Simulation summary

## KInO<sub>2</sub> (space group R3m, rhombohedral)
WC results
remark: doubtful: it includes the strain energy of another functional's geometry
E<sub>f</sub>: -1.61 eV atom⁻¹